Within rVV10, C6H10N2O4 (space group Ibam) (under 8 GPa) is found to have a calculated direct band gap of 1.376 eV. ScSF (space group P4/nmm) was studied in PBEsol, where its isotropic shear modulus μ (Hill approximation) equals 67.44 GPa, its VRH-averaged elastic modulus E equals 172.2 GPa, its elastic stiffness coefficient c11 equals 205.6 GPa, its elastic stiffness coefficient c12 equals 97.34 GPa and its elastic stiffness coefficient c13 equals 80.24 GPa. Within vdW-DF3-opt2, HfNb4C5 (space group R-3m) is found to have an average volume per atom of 11 A^3/atom. Within PBEsol, Ru2NiAl2 (space group I4mm) (+1.2% uniaxial strain along [001]) is found to have a density of states within about 0.2 eV of the Fermi energy of 1.110 states/eV per atom, a total energy per atom referenced to zero strain of 0.949 meV per atom and a uniaxial normal stress (compression negative) of 1.806 GPa. Within r2SCAN+rVV10, Nb3SnS5Se3 (space group P3m1) (under 2 GPa) is found to have an average volume per atom of 21 A^3/atom. Within HSE06, CsAuSe2 (space group P4/mbm) is found to have a cell length a of 8.448 Å, a unit cell dimension c of 3.754 Å, a volumetric mass density of 6.046 g/cm³, an average nearest-neighbor distance ⟨d_NN⟩ of 2.802 Å, a minimum first-shell distance around Au of 2.484 Å and a longest Au bond length in the first coordination shell of 2.484 Å. Within PBEsol+DMFT, SrRh2O6 (space group P-31m) is found to have a largest long-lived d-shell local moment in the paramagnetic state of 0.291 μ_B, a maximum instantaneous local moment of a d shell of 1.503 μ_B and a quasiparticle mass enhancement 1/Z of 1.217. Within PBEsol, AuCoIn2 (space group P3m1) is found to have an average volume per atom of 19 A^3/atom. Within MS1, La2Al4Si4ON (space group P4/mmm) (on the lattice of La2Rh4Si4ON) is found to have a density of states within about 0.4 eV of the Fermi energy of 0.508 states/eV per atom. Within HSEsol, Cu2ZnGaTe4 (space group I-4) (uniaxial strain ∥ [100]: +0.5%) is found to have a density of states within about 0.2 eV of the Fermi energy of 0.386 states/eV per atom. Within MACE-MPA-0 (machine-learned potential), CaLa2HfO6 (space group R-3) is found to have an elastic stiffness coefficient c44 of 46.75 GPa, a ν_H of 0.251, a longitudinal sound velocity v_l (polycrystalline) of 5.042 km/s, a polycrystalline shear wave velocity of 2.907 km/s and a Debye temperature (elastic) of 388.7 K. YInAl2N4 (space group C2/m) was studied in r2SCAN, where its electron band mass equals 0.52 m_e. Pb3SnMgTe5 (space group R3m) (uniaxial strain ∥ [11-20]: -3%) was studied in r2SCAN, where its directional harmonic mean hole mass ⟨1/m_h*⟩⁻¹ equals 0.222 m_e, its total energy per atom referenced to zero strain equals 3.853 meV per atom and its uniaxial normal stress (compression negative) equals -1.231 GPa. Mg3ZnTi2Si2O12 (space group P1) was studied in r2SCAN, where its formation enthalpy equals -3.0 eV per atom. Co4Ni (space group Immm) (+1.6% biaxial (100) strain at constant perpendicular cell length) was studied in PBEsol+DMFT, where its calculated band gap equals 0.0 eV. NbRu2Al3 (space group P4/mmm) (+1.12% shear deformation between [001] and [100]) was studied in TPSS, where its calculated band gap equals 0.0 eV.